DFT results

Q: What does ωB97X-D3(BJ) give for the metathesis reaction PtF₆ + AlH(CH₃)₂ → PtHF₅ + Al(CH₃)₂F in the gas phase (remark: a species has a lower, rearranged form)?
A: The Pt-H distance (new bond in the first product) is 1.54 Å, the Pt-H Mayer bond order (new bond in the first product) is 0.87 and the Hirshfeld charge on the Pt in the first product is 0.90 e.

Task: estimate the ωB97X-D3(BJ) result for gaseous PtH⁺ (singlet, cation of: platinum monohydride) (remark: the ion may have a lower form).
Answer: Pt-H distance 1.505 Å